Calculated properties

Task: estimate the r²SCAN+rVV10 result for SrPbGeSe4 (Ama2).
Answer: ΔEf -1.0 eV/atom

Q: What does r²SCAN+rVV10 give for lithium trisilicate (Aem2, orthorhombic)?
A: The ΔEf is -2.9 eV/atom.

Q: What does optB86b-vdW give for KTlCl2 (P4/mmm)?
A: The ΔEf is -1.6 eV/atom.

Q: What does r²SCAN+rVV10 give for the calcium magnesium telluride CaMg₃Te₄ (R3̄m, rhombohedral)?
A: The ΔEf is -1.2 eV/atom.

Q: What does DFT-PBEsol give for Sr2Pd2H (P4/mmm)?
A: The ΔEf is -0.5 eV/atom.

Task: estimate the DFT-r2SCAN result for Ni11P5 (P1).
Answer: ΔEf -0.5 eV/atom

Task: estimate the DFT-r2SCAN result for the gallium tantalum fluoride GaTaF₆ (Fm3̄m, cubic).
Answer: ΔEf -3.0 eV/atom

Task: estimate the r²SCAN+D4 result for Hg₂SeO₂F₂ (P2/c, monoclinic).
Answer: ΔEf -1.1 eV/atom

Q: What does DFT-PBE give for Re3Ga (P63/mmc)?
A: The ΔEf is 0.1 eV/atom.

Task: estimate the DFT-r2SCAN result for L12 AuCu₃ (Pm3̄m, cubic).
Answer: ΔEf 0.0 eV/atom
Measurements on it find a formation enthalpy of -26.8 kJ/mol (L12).

Task: estimate the r²SCAN+rVV10 result for tantalum carbosulfide (P6₃/mmc, hexagonal).
Answer: ΔEf -0.8 eV/atom

Q: What does r²SCAN+rVV10 give for Ta₂Hg₃O₂F₈ (P1, triclinic)?
A: The ΔEf is -2.6 eV/atom.